Computed values

Neutral Va_O in Pd₂VO₆ (P4₂/mnm) was studied in r2SCAN, where its total magnetic moment difference (cell with one vacancy minus perfect cell) equals 2.06 μ_B. the monoclinic RhBi₂ (010) surface was studied in r2SCAN, where its workfunction equals 4.3 eV. Within RPBE, the (0001) surface of Ir2Cu3 (R-3m) (slab: large) is found to have a DFT-RPBE adsorption energy E_ads of O of 0.74 eV, a ΔE_ads(CO) at the RPBE level of -0.60 eV and a RPBE adsorption energy difference ΔE_O − ΔE_CO of 1.33 eV. RbB₄N₄ (P-6m2) was studied in r2SCAN, where its volume equals 20 A^3/atom. NaBa₃TaO₆ (R-3c) was studied in an estimate of Ce³⁺'s light (r2SCAN+U ΔSCF and a learned potential's force constants, scaled to measurement), where its estimated Ce³⁺ 5d–4f photoluminescence (PL) energy equals 2.72 eV. Ag16UHfTa14O48 (R3) was studied in r2SCANh, where its calculated VBM–CBM gap equals 2.6 eV. (NO₂)₈(PBrF₅)(PF₆)₇ (Cmm2) was studied in HSE06+D3, where its volume equals 13 A^3/atom. Within r2SCAN, the Ca₇GeTe₈F₄₈ (01-12) surface (R3m) (remark: perhaps lowered by a distortion) is found to have a γ_surf of 0.2 J/m2.